compound, symmetry, theory, bulk elastic modulus [GPa]
Ba16O48ReTi12Zr3, "R3m, No. 160", r2SCAN, 135